## Sr2PdGa3 (P-6m2), neutral Ga-on-Pd antisite, 24-atom cell, from the pure elements
PET-OMat-S (machine-learned potential) results
defect formation energy: 0.61 eV

## Sr5Ag3 (No. 69), neutral Ag interstitial (Ag(i)), supercell of 32 atoms, under strontium-rich conditions
AM05 results
remark: doubtful: it includes the strain energy of another functional's geometry
defect formation energy: 1.21 eV